Simulation summary

Al$_{3}$MgSr in I-4m2, #119 by r²SCAN => average volume per atom 23.6 A^3/atom
Sn$_{2}$ZrS$_{3}$Se$_{3}$ in P3m1, #156, under uniaxial strain of +1.5% in the [11-20] direction by r2SCAN+D3(BJ) => average volume per atom 24.6 A^3/atom